Simulation summary

At the r²SCAN level, AgTeSe₂ in I4/mmm (remark: doubtful: it includes the strain energy of another functional's geometry) shows a ΔEf of 0.00 eV/atom.
According to WC, Se incorporated on the As sublattice in AlInPAs in P3m1 (under +1% of biaxial strain in the (0001) plane (on the ordered crystal's own axes), 25% Se) has a computed widest band gap in the vicinity of the Fermi level of 0.920 eV and a computed energy of the lowest unoccupied state relative to the highest occupied state of 0.000 eV.
At the MACE-MPA-0+D3(BJ) (machine-learned potential) level, HgCdSSe in P3m1 (remark: without LO-TO splitting) shows a highest Γ-point phonon frequency of 237 cm-1.
At the GGA-PBEsol level, RuSi in P-6m2 shows a density of states within about 0.4 eV of the Fermi energy of 0.563 states/eV per atom.
At the SevenNet-0 (machine-learned potential) level, the (100) AlIn₂P₂Sb surface in I4mm (5.6 Å film) shows a γ_surf of 0.35 J/m^2.
According to GGA-PBEsol, copper in Fm-3m has an a of 3.579 angstrom, a mass density of 9.207 g cm⁻³, an avg. NN distance rNN of 2.531 angstrom and a min. internuclear distance of 2.531 angstrom. Measurements on it find a = 3.615 Å (fcc, precise measurement) and a density of 8.93 g/cm³ (cubic, 298 K).
At the MACE-MPA-0 (machine-learned potential) level, the (110) surface of stishovite (SiO2) in P42/mnm (5.9 Å film) shows a γ_surf of 0.76 J/m^2. In experiments on SiO2 (phase not stated), the mean surface energy is 0.307 J/m² (silica).
According to SCAN, the (001) B20 cobalt monosilicide surface (8.9 Å film) has a WF of 4.56 eV. As measured, CoSi (P213) has a work function of 4.87 eV (polycrystal).
According to GGA-PBE, the (010) surface plane of Ta-Nb compound TaNb in Cmmm (18.6 Å film) (remark: doubtful: it includes the strain energy of another functional's geometry) has a γ_surf of 2.21 J/m^2.
According to r²SCAN, a two-dimensional crystal of tungsten tantalum molybdenum selenide (W₂TaMoSe₈) has a computed bandgap energy of 0.00 eV.
At the GGA-PBEsol level, ruthenium boride (Ru₂B₃) in P6₃/mmc shows an a of 2.891 angstrom, a length of lattice vector c of 12.75 angstrom, a mass density of 8.439 g cm⁻³, an avg. NN distance rNN of 2.044 angstrom and a min. internuclear distance of 1.844 angstrom. When it is measured, a = 2.905, c = 12.81 Å (hexagonal) and the density is 8.32 g/cm³ (hexagonal, theoretical density from lattice).
At the GGA-PBE level, the (11-20) CaKCO₃F surface in P-6m2 (10.3 Å film) shows an E_vac − E_CBM of 1.71 eV.
At the GGA-PBEsol level, La2BiO2 in I4/mmm shows an average volume per atom of 22.8 Å³ per atom.
At the GGA-PBEsol level, the (010) nickel trialuminide surface in C2/m (5.6 Å film) shows an avg. NN distance rNN of 2.520 angstrom, a distance between the top and bottom atomic planes of the slab of 4.389 angstrom and a min. internuclear distance of 2.419 angstrom.
According to PET-OMat-S (machine-learned potential), TaSnSe4 in P2/m (remark: doubtful: it includes the strain energy of another functional's geometry) has a ΔEf of -0.53 eV/atom.
According to PET-OMat-S (machine-learned potential), the (111) beta-lead(II) fluoride surface (13.6 Å film) has a γ_surf of 0.21 J/m^2.
According to r²SCAN, the (100) epsilon-SnCu₃ surface in Pmmn (8.5 Å film) has a WF of 4.66 eV.
According to DFT-LDA, a two-dimensional crystal of Sn₅S₉Se in Cm (1 layer) has a computed smallest direct gap of 1.048 eV.
According to DFT-LDA, the (010) monoclinic hafnia surface in P2₁/c (10.3 Å film) has an E_vac − E_CBM of 2.04 eV. In experiments on HfO2 (phase not stated), the electron affinity is 2.7 eV.
At the PBE0@PBE level, the (10-10) surface of wurtzite AlP in P63mc (16.8 Å film) shows a computed smallest direct gap of 3.362 eV. Experimentally, bulk AlP (cubic, F-43m) has a smallest direct gap of 3.6 eV (4.2 K, at Γ point).
According to DFT-LDA, Ge substituting for Al (site 2 of 2) in LaAlO3 in Cmcm (1 in 6) has a net spin magnetic moment per cell of 0.998 Bohr magnetons and a maximum spin magnetic moment on a single atom of 0.262 Bohr magnetons.
According to WC, the (110) surface of Ta2WRu in P4/mmm (4.5 Å film) (remark: doubtful: it includes the strain energy of another functional's geometry) has a γ_surf of 3.07 J/m^2.
According to GGA-PBEsol, neutral interstitial O in Ti-Mo-Al compound Ti₃MoAl₈ in Imm2 (24-atom cell) has a largest displacement magnitude among host-lattice atoms of 0.163 angstrom.
At the GGA-PBE level, a neutral N monovacancy (site 4 of 6) in indium aluminum nitride (In₂AlN₃) in Cm (24-atom cell) (remark: doubtful) shows a net spin magnetic moment per cell of 0.327 Bohr magnetons and a maximum spin magnetic moment on a single atom of 0.057 Bohr magnetons.